DFT results

r2SCAN ΔSCF on r2SCAN+rVV10 geometries gives a Cl atom (in Cl5Si2; bonded to Si; one of 5 alike) of the adsorbed product of the step N-H* + Si2Cl6 → N-Si(SiCl3)Cl2* + HCl (SiCl3 = trichlorosilyl) on SiO$_2$(101) (α-cristobalite, 4.9 NH$_2$ nm⁻²) (surface coverage 0.61 nm⁻²) (remark: its lab check passed, but had no case like this; one of several forms of this termination; the surface is metastable, as it has a lower form; the product may have lower forms) a Cl 2p3/2 core ionization energy (relative to the vacuum level of the surface with no adsorbate, calibrated using one experimental peak) of 204.91 eV.